When an atomically thin sheet of SnCdSSe is calculated with GGA-PBEsol, the computed band gap is 0.60 eV.

When monoclinic NaLaZn2Cd2P4 in Pm (+2% strain applied along the [010] axis) is calculated with HSE06@PBE, the computed band gap is 1.18 eV.

We ran DFT-LDA on cubic HfO2 and found that its computed band gap is 3.75 eV. Experimentally, HfO2 (monoclinic, P21/c) has a band gap of 5.7 eV.

When FePd in R-3m is calculated with WC, the computed band gap is 0.00 eV.

When BaSrPt10 in P6/mmm (+2% biaxial strain in the (0001) plane, other dimensions held) is calculated with GGA-PBE, the computed band gap is 0.00 eV.

When monoclinic PdRuSi2 in P2_1/m is calculated with HSE, the computed band gap is 0.00 eV.

We ran GGA-PBEsol on BeCd3S2Se2 in P3m1 (+1% biaxial strain in the (11-20) plane) and found that its computed band gap is 0.72 eV.

We ran DFT-LDA on rhombohedral PbMgSSe in R3m and found that its computed band gap is 0.97 eV.

When monoclinic WVO4 in P2/m (+1.5% strain applied along the [001] axis) is calculated with RPBE, the computed band gap is 0.00 eV.

When CsBiF4 in R-3m (at 3 GPa) is calculated with HSE06@PBE, the computed band gap is 6.08 eV.

When zinc-blende CdS (+3% biaxial (111) strain at constant perpendicular cell length) is calculated with HSE06@PBE, the computed band gap is 1.67 eV. In experiments on unstrained CdS (sphalerite, F-43m), the band gap is 2.42 eV (298 K).

We ran HSE06@PBE on trigonal GaAlN2 in P3m1 (P3m1 ordering, 33% unlike pairs) and found that its computed band gap is 4.07 eV.

When antifluorite Li2Te in Fm-3m (+2.25% strain applied along the [001] axis) is calculated with PBE0@PBE, the computed band gap is 3.77 eV.

When Zn4AsI5 in I4/mmm is calculated with PBE+D3(BJ), the computed band gap is 0.00 eV.

When rhombohedral In2GaAlSb4 in R3m (under biaxial strain of +1% in the (0001) plane) is calculated with GGA-PBE (remark: doubtful: so small a gap may close between the k-points), the computed band gap is 0.03 eV.

When trigonal K2BiAsSnS6 in P3 is calculated with HSE06@PBE, the computed band gap is 1.87 eV.